Within r²SCAN+rVV10, HCOOH on amorphous HfO₂ with fluorine at 6.7 per nm² (molecular adsorption, coverage 0.84 nm⁻²) (remark: one small patch, and a learned potential made the glass; the surface is metastable, as it has a lower form; at best metastable, as a reacted form is lower in r2SCAN+rVV10; a bond of the surface opens) is found to have a shortest bond from adsorbate O to surface Hf of 2.23 Å, a shortest H-bond distance r(H···F), adsorbate O-H donor of 1.44 Å, a largest Δr(C–O) upon adsorption of -0.069 Å, a largest Δr(O–H) upon adsorption of 0.061 Å and a largest Δr(C–H) upon adsorption of -0.007 Å.